r2SCAN gives BaSn(IO3)6 (space group R3, no. 146) a field gradient Vzz (Ba) of 6.75 ×10²¹ V/m², a field gradient's asymmetry (Ba) of 0.00, a quadrupole coupling size (Ba) of 38.5 MHz, a highest NQR line (Ba) of 19.3 MHz, a field gradient Vzz (Sn) of -0.25 ×10²¹ V/m² and a field gradient's asymmetry (Sn) of 0.00.
r2SCAN predicts that Sr5In2As (space group I4/mcm, no. 140) has a field gradient Vzz (In) of -13.2 ×10²¹ V/m², a field gradient's asymmetry (In) of 0.55, a quadrupole coupling size (In) of 247 MHz, a highest NQR line (In) of 40.2 MHz, a field gradient Vzz (As) of 2.53 ×10²¹ V/m² and a field gradient's asymmetry (As) of 0.00.
r2SCAN gives YbIn2 (space group P63/mmc) a field gradient Vzz (In) of 3.95 ×10²¹ V/m², a field gradient's asymmetry (In) of 0.00, a quadrupole coupling size (In) of 73.8 MHz and a highest NQR line (In) of 12.3 MHz.
r2SCAN gives ZrNi5P2 (space group Immm, no. 71) a field gradient Vzz (Zr) of -2.52 ×10²¹ V/m², a field gradient's asymmetry (Zr) of 0.93, a quadrupole coupling size (Zr) of 10.7 MHz, a highest NQR line (Zr) of 2.87 MHz, a field gradient Vzz (P) of 1.97 ×10²¹ V/m² and a field gradient's asymmetry (P) of 0.09.
r2SCAN+U predicts that LiCaWF8 (space group I-4) has a field gradient Vzz (Li) of 0.21 ×10²¹ V/m², a field gradient's asymmetry (Li) of 0.00, a quadrupole coupling size (Li) of 0.205 MHz, a highest NQR line (Li) of 0.103 MHz, a field gradient Vzz (Ca) of -1.74 ×10²¹ V/m² and a field gradient's asymmetry (Ca) of 0.00.
r2SCAN+rVV10 predicts that BiIn3S4 (space group Cc, no. 9) has a field gradient Vzz (Bi) of 89.7 ×10²¹ V/m², a field gradient's asymmetry (Bi) of 0.74, a quadrupole coupling size (Bi) of 915 MHz and a highest NQR line (Bi) of 145 MHz.
r2SCAN gives Sc5Cu4Zn (space group P4/mmm, no. 123) a field gradient Vzz (Zn) of -0.72 ×10²¹ V/m², a field gradient's asymmetry (Zn) of 0.00, a quadrupole coupling size (Zn) of 2.14 MHz and a highest NQR line (Zn) of 0.641 MHz.
r2SCAN predicts that Ti4InC2Te (space group P-6m2, no. 187) has a field gradient Vzz (In) of -25.3 ×10²¹ V/m², a field gradient's asymmetry (In) of 0.00, a quadrupole coupling size (In) of 473 MHz, a highest NQR line (In) of 78.9 MHz, a field gradient Vzz (C) of 0.20 ×10²¹ V/m² and a field gradient's asymmetry (C) of 0.00.
r2SCAN+rVV10 predicts that KAcNb6Cl18 (space group R3, no. 146) has a field gradient Vzz (K) of 0.62 ×10²¹ V/m², a field gradient's asymmetry (K) of 0.00, a quadrupole coupling size (K) of 0.899 MHz, a highest NQR line (K) of 0.450 MHz, a field gradient Vzz (Ac) of -0.053 ×10²¹ V/m² and a field gradient's asymmetry (Ac) of 0.00.
r2SCAN predicts that cesium hexafluorovanadate(V) (space group R-3m, no. 166) has a field gradient Vzz (Cs) of 5.14 ×10²¹ V/m², a field gradient's asymmetry (Cs) of 0.00, a quadrupole coupling size (Cs) of 0.426 MHz, a highest NQR line (Cs) of 0.091 MHz, a field gradient Vzz (V) of -0.056 ×10²¹ V/m² and a field gradient's asymmetry (V) of 0.00.
r2SCAN predicts that NbRhZn (space group P6_3/mmc, no. 194) has a field gradient Vzz (Nb) of 4.10 ×10²¹ V/m², a field gradient's asymmetry (Nb) of 0.00, a quadrupole coupling size (Nb) of 31.7 MHz, a highest NQR line (Nb) of 5.29 MHz, a field gradient Vzz (Rh) of 2.41 ×10²¹ V/m² and a field gradient's asymmetry (Rh) of 0.00.
r2SCAN predicts that HfVZn4 (space group F-43m, no. 216) has a field gradient Vzz (Hf) of 0.00 ×10²¹ V/m², a field gradient Vzz (V) of 0.00 ×10²¹ V/m², a field gradient Vzz (Zn) of 1.12 ×10²¹ V/m², a field gradient's asymmetry (Zn) of 0.00, a quadrupole coupling size (Zn) of 3.31 MHz and a highest NQR line (Zn) of 0.994 MHz.
r2SCAN+rVV10 predicts that Na6CaI8 (space group Fm-3m, no. 225) has a field gradient Vzz (Na) of 0.014 ×10²¹ V/m², a field gradient's asymmetry (Na) of 0.11, a quadrupole coupling size (Na) of 0.035 MHz, a highest NQR line (Na) of 0.018 MHz and a field gradient Vzz (Ca) of 0.00 ×10²¹ V/m².
r2SCAN predicts that Mg2AgGa2Al2 (space group C2/m, no. 12) has a field gradient Vzz (Ga) of 4.05 ×10²¹ V/m², a field gradient's asymmetry (Ga) of 0.88, a quadrupole coupling size (Ga) of 16.8 MHz, a highest NQR line (Ga) of 9.40 MHz, a field gradient Vzz (Al) of 1.33 ×10²¹ V/m² and a field gradient's asymmetry (Al) of 0.10.
r2SCAN gives La2Ag6Zn (space group P-3m1) a field gradient Vzz (Zn) of 1.03 ×10²¹ V/m², a field gradient's asymmetry (Zn) of 0.00, a quadrupole coupling size (Zn) of 3.03 MHz and a highest NQR line (Zn) of 0.908 MHz.
r2SCAN predicts that Sr2BN2F (space group Pnma) has a field gradient Vzz (B) of -3.44 ×10²¹ V/m², a field gradient's asymmetry (B) of 0.01, a quadrupole coupling size (B) of 3.38 MHz, a highest NQR line (B) of 1.69 MHz, a field gradient Vzz (F) of 0.42 ×10²¹ V/m² and a field gradient's asymmetry (F) of 0.41.
r2SCAN predicts that Sc2InGa2 (space group P4/mbm, no. 127) has a field gradient Vzz (Sc) of -2.65 ×10²¹ V/m², a field gradient's asymmetry (Sc) of 0.82, a quadrupole coupling size (Sc) of 14.1 MHz, a highest NQR line (Sc) of 2.81 MHz, a field gradient Vzz (In) of -1.54 ×10²¹ V/m² and a field gradient's asymmetry (In) of 0.00.
r2SCAN predicts that ScMg (space group P4/nmm, no. 129) has a field gradient Vzz (Sc) of 0.11 ×10²¹ V/m², a field gradient's asymmetry (Sc) of 0.00, a quadrupole coupling size (Sc) of 0.582 MHz, a highest NQR line (Sc) of 0.125 MHz, a field gradient Vzz (Mg) of -0.12 ×10²¹ V/m² and a field gradient's asymmetry (Mg) of 0.00.
r2SCAN gives Ca2IrSn8 (space group P4/mmm, no. 123) a field gradient Vzz (Ca) of 0.66 ×10²¹ V/m², a field gradient's asymmetry (Ca) of 0.00, a quadrupole coupling size (Ca) of 0.650 MHz and a highest NQR line (Ca) of 0.139 MHz.
r2SCAN gives BaAgGaGe2 (space group I-4m2) a field gradient Vzz (Ba) of 3.70 ×10²¹ V/m², a field gradient's asymmetry (Ba) of 0.00, a quadrupole coupling size (Ba) of 21.1 MHz, a highest NQR line (Ba) of 10.6 MHz, a field gradient Vzz (Ag) of -3.10 ×10²¹ V/m² and a field gradient's asymmetry (Ag) of 0.00.
r2SCAN gives BaMgAgGe2 (space group I-4m2) a field gradient Vzz (Ba) of 4.78 ×10²¹ V/m², a field gradient's asymmetry (Ba) of 0.00, a quadrupole coupling size (Ba) of 27.3 MHz, a highest NQR line (Ba) of 13.6 MHz, a field gradient Vzz (Mg) of -0.68 ×10²¹ V/m² and a field gradient's asymmetry (Mg) of 0.00.
r2SCAN gives K4UO5 (space group P-1, no. 2) a field gradient Vzz (U) of -18.0 ×10²¹ V/m² and a field gradient's asymmetry (U) of 0.53.
r2SCAN predicts that Ba2Au3Zn6 (space group P-62m) has a field gradient Vzz (Ba) of 2.01 ×10²¹ V/m², a field gradient's asymmetry (Ba) of 0.00, a quadrupole coupling size (Ba) of 11.5 MHz and a highest NQR line (Ba) of 5.74 MHz.
r2SCAN+rVV10 predicts that K2Cu2PaTe4 (space group C2/m, no. 12) has a field gradient Vzz (K) of -0.62 ×10²¹ V/m², a field gradient's asymmetry (K) of 0.18, a quadrupole coupling size (K) of 0.897 MHz, a highest NQR line (K) of 0.451 MHz, a field gradient Vzz (Cu) of 1.51 ×10²¹ V/m² and a field gradient's asymmetry (Cu) of 0.55.